First-principles data

VNbAs2P2 [Cm] by PET-OMAD-S (machine-learned potential) → B_0 136 GPa